Computed values

Calculations on Y2NiB10 [#55] with r2SCAN yield a plasma energy of 3.15 eV, an rms Fermi velocity ⟨v_F²⟩^(1/2) of 4.80 ×10⁵ m/s, a product of resistivity and mean free path of 26.1 ×10⁻¹⁶ Ω m², a smallest intraband plasma frequency of 2.69 eV, a highest plasma frequency ωp in any direction of 3.41 eV and a ρλ along the most favorable axis of 21.9 ×10⁻¹⁶ Ω m².

With r2SCAN, we obtain for Sc2Fe2Ga2C [#12] a plasma energy of 2.47 eV, an rms Fermi velocity ⟨v_F²⟩^(1/2) of 2.95 ×10⁵ m/s, a product of resistivity and mean free path of 25.5 ×10⁻¹⁶ Ω m², a smallest intraband plasma frequency of 1.48 eV, a highest plasma frequency ωp in any direction of 3.55 eV and a ρλ along the most favorable axis of 13.8 ×10⁻¹⁶ Ω m².